DFT results

Compound; Space group; System; Theory; Remark; Result
(1 0 2) FeB-type LaSi surface; -; -; DFT (r2SCAN); -; surface formation energy 0.96 J/m^2
ZrAu; P4/mmm; (211) surface; r2SCAN+rVV10; -; WF 3.91 eV
NpTaO4; P2/c; -; DFT (r2SCAN); -; "maximum on-site magnetic moment 3.38 μ_B; magnetisation μ0M 0.00 T; energy of the lowest non-ferromagnetic order relative to the ferromagnetic state -5 meV per magnetic atom"
OScZr3; Pm-3m, no. 221; Si_i; DFT (r2SCAN); -; "binding energy of a single interstitial Si atom -0.72 eV; relaxation volume Ω_rel of an interstitial silicon atom 21.0 Å^3; change in total magnetization of the cell upon insertion of one Si atom 0.00 μ_B"
O7Sm3Ta; C222_1, no. 20; -; hybrid DFT (HSE06); 4f levels left out; theoretical minimum direct band gap 5.37 eV
PbSe4Tl2Zr; C2/c, no. 15; -; G0W0 with spin-orbit coupling; -; theoretical bandgap energy 1.15 eV
Cd5Dy; Cmmm, no. 65; -; DFT (r2SCAN); -; average energy of a set of vacancies 0.80 eV
RuSe36W17; Amm2, no. 38; spin polarization neglected; HSE06+D3; -; E_f -0.59 eV atom⁻¹